Calculations on cubic TiAl3N4 in P-43m with r²SCAN (remark: doubtful) yield a spin polarisation near the Fermi level of 74.57 %. With rSCAN, we obtain for monoclinic Ta2NbCN2 in Pm a density of states within about 0.2 eV of the Fermi level of 0.211 states/eV per atom. Calculations on GaAlP2 in P3m1 with GGA-PBEsol yield a volume of 20.2 Å³/atom. With PET-OMat-S (machine-learned potential), we obtain for tetragonal ordered Hg0.2Cd0.8Te in I-4 an elastic constant C44 of 18.33 GPa, a Poisson's ratio (Hill average) of 0.333, a longitudinal speed of sound in a polycrystal of 2.944 km/s, a transverse speed of sound in a polycrystal of 1.473 km/s and an elastic Debye temperature of 148.3 K. Calculations on monoclinic Ge2COS in Cc ((001)-plane biaxial strain: +0.75%) with MACE-MPA-0 (machine-learned potential) yield an energy relative to the unstrained cell of 0.572 meV/atom and a mean in-plane stress, positive in tension of 0.667 GPa. Calculations on monoclinic W3MoSe3Te5 in Pm with PBE+D3(BJ) yield a density of states within about 0.4 eV of the Fermi level of 0.295 states/eV per atom. With revPBE, we obtain for tetragonal ZrGeO4 (zirconium orthogermanate) in I-4m2 a calculated smallest direct gap of 3.719 eV. Calculations on rhombohedral ordered Sc0.6Al0.4N in R-3m (+0.75% [11-20] uniaxial strain) with GGA-PBEsol yield a calculated band gap of 0.40 eV. Calculations on tetragonal VTiTaC3 in I4mm ((001)-plane biaxial strain: +0.8%) with r²SCAN yield a density of states within about 0.2 eV of the Fermi level of 0.427 states/eV per atom. With DFT-LDA, we obtain for a nanosheet of ordered W0.5Mo0.5Se2 (biaxially strained in plane by +1.5%) a mean distance to the nearest neighbour of 2.518 Å, a height between the outermost atoms of 3.293 Å, a shortest distance from W to its first shell of neighbours of 2.516 Å and a longest distance from W to its first shell of neighbours of 2.521 Å. Calculations on CdZnO2 in Cm (-2% biaxial strain in the (001) plane) with vdW-DF-C09 yield a calculated band gap of 0.00 eV. Calculations on trigonal Cd2Zn2S3Te in P3m1 with PBE+D3 yield an energy of formation of -0.65 eV/atom.